Calculated properties

| Formula | Space group | System | lab value | Theory | Remark | Result |
|---|---|---|---|---|---|---|
| Rb2CuMnF6 | I4/mmm | - | - | r2SCAN+U | - | volumetric mass density 4.55 g/cm³ |
| tetragonal Fe2O(PO4) | I4_1md, #109 | transition: Néel | Fe2O(PO4) (α, Pnma): Néel temperature = 218 K (magnetic measurements) | r2SCAN+U fit to orders, Monte Carlo | - | T_N (fit to magnetic configurations) 258 K |
| cubic Rh3Zn5 | Im-3m, #229 | - | - | r2SCAN+rVV10 | - | modulus of rigidity (G) 71 GPa; E 189 GPa |
| tetragonal Hf2GeO6 | I4_1/a, #88 | - | - | HSE | - | magnetization M 0.0 μB per atom |
| hexagonal Pt2In | P6_3/mmc, #194 | - | - | GGA-PBE | - | formation energy per atom -0.3 eV atom⁻¹ |
| monoclinic LaFeNi2 | C2/m, #12 | - | - | r²SCAN | - | largest atomic magnetic moment 2.82 μ_B; volume magnetization μ_0M 0.52 T; absolute value of the spin polarization at E_F 32 %; E(lowest non-FM order) − E(FM) 40 meV per magnetic atom |
| monoclinic Ni2O3 | Cc, #9 | - | Ni2O3 (phase not stated): formation enthalpy = -489.5 kJ/mol | r2SCAN+U | - | formation energy per atom -0.9 eV atom⁻¹ |
| Li2CuF4 | Cmce | - | - | r²SCAN | - | largest atomic magnetic moment 0.73 μ_B; volume magnetization μ_0M 0.00 T; E(lowest non-FM order) − E(FM) -66.5 meV per magnetic atom |
| La3Sn5 | Cmcm | - | - | r²SCAN | - | volume 29 A^3/atom |
| tetragonal LiFeI4 | P-42c, #112 | - | - | r2SCAN+rVV10 | - | maximum altermagnetic splitting ΔE_max 0.24 eV; mean altermagnetic spin-splitting energy ⟨ΔE⟩ 0.055 eV; stabilization energy of the best altermagnetic state over the best non-altermagnetic state 2.3 meV per magnetic atom |
| orthorhombic B4O3N2 | Imm2, #44 | - | - | AFQMC on cohesion (with the RPA's size correction) | - | auxiliary-field QMC cohesive energy E_coh 6.64 eV atom⁻¹; relative correlation contribution to the cohesive energy 30 % |
| orthorhombic Na2NiF5 | Immm, #71 | - | - | r2SCAN+U | - | largest atomic magnetic moment 0.89 μ_B; volume magnetization μ_0M 0.00 T; E(lowest non-FM order) − E(FM) -91 meV per magnetic atom |
| orthorhombic CsCuNpTe3 | Cmcm, #63 | - | - | r2SCAN+rVV10 | - | largest atomic magnetic moment 3.32 μ_B; volume magnetization μ_0M 0.00 T; E(lowest non-FM order) − E(FM) -51 meV per magnetic atom |
| TlInCl2 | P21 | - | - | r2SCAN+rVV10 | - | volumetric mass density 5.43 g/cm³; cohesive energy 3.00 eV atom⁻¹ |
| trigonal EuMg2As2 | P-3m1, #164 | - | - | r²SCAN | the magnetic order is undecided | magnetization M 1.4 μB per atom |
| orthorhombic EuHfO3 | Imma, #74 | - | - | r²SCAN | - | volumetric mass density 9.27 g/cm³; E_hull (compound itself excluded from the hull) 6 meV per atom; cohesive energy 7.02 eV atom⁻¹ |